First-principles data

potassium germanium iodide (Cc) | r2SCAN+rVV10 | static relative permittivity: 16.0
LuScW2N6 (C2/c) | r2SCAN+rVV10 | static relative permittivity: 16.6
DySc(BO3)2 (C2) | DFT-r2SCAN | static relative permittivity: 14.5
Tl3SbS3 (R3m) | r2SCAN+rVV10 | static relative permittivity: 30.5
RbLuO2 (R-3m) | DFT-r2SCAN | static relative permittivity: 14.4
K3SiF7 (P4/mbm) | r2SCAN+rVV10 | static relative permittivity: 6.7
SnB2O3F2 (P31m) | r2SCAN+rVV10 | static relative permittivity: 11.4
Ba2GeS4 (Pnma) | r2SCAN+rVV10 | static relative permittivity: 15.4
NaOH·2H2O (Cm) | r2SCAN+rVV10 | static relative permittivity: 7.8
LiPH2S2 (C2/m) | r2SCAN+D4 | static relative permittivity: 5.2
molybdenum trioxide (P31c) | DFT-r2SCAN | static relative permittivity: 17.5; vs expt.: MoO3 (Pnma): static permittivity 18 (298 K, at 1-40 kHz)
Th2Se5 (Pbcn) | DFT-r2SCAN | static relative permittivity: 56.7
KNa2Ag2Cl5 (I4/mmm) | DFT-PBEsol | static relative permittivity: 18.5
Li2Mg(CN2)2 (P-3m1) | DFT-HSE06 | static relative permittivity: 7.4
SnGe2Te3 (P3m1) | r2SCAN+rVV10 | static relative permittivity: 121.7
Li3AuTe2 (R-3c) | r2SCAN+rVV10 | static relative permittivity: 12.2
HgZn2S3 (Imm2) | r2SCAN+rVV10 | static relative permittivity: 11.6
potassium ditungstate (P21/c) | DFT-r2SCAN | static relative permittivity: 16.8
LiBe3AlS5 (P1) | DFT-r2SCAN | static relative permittivity: 7.1
Cs6CdTe4 (P63mc) | r2SCAN+rVV10 | static relative permittivity: 7.3
TlCuThTe3 (Cmcm) | r2SCAN+rVV10 | static relative permittivity: 20.4
K2UZrO6 (Fm-3m) | DFT-r2SCAN | static relative permittivity: 25.7
CaMg2N2 (P-3m1) | DFT-r2SCAN | static relative permittivity: 16.0
RbVB2O6 (Pna21) | DFT-r2SCAN | static relative permittivity: 9.1
LiSbTe2 (R-3m) | r2SCAN+rVV10 | static relative permittivity: 233.6
NaBr3 (R-3m) | DFT-r2SCAN | static relative permittivity: 9.4
BaHSI (R3m) | r2SCAN+rVV10 | static relative permittivity: 6.4
Ba2HfTe2Se2 (Pnma) | r2SCAN+rVV10 | static relative permittivity: 13.4
Sm3CuSnS7 (P63) | DFT-r2SCAN | static relative permittivity: 15.0
BeCN2 (Fmm2) | DFT-r2SCAN | static relative permittivity: 4.6
RbBiO2 (C2/c) | DFT-r2SCAN | static relative permittivity: 11.6
yttrium metaborate (Pbcn) | r2SCAN+rVV10 | static relative permittivity: 8.3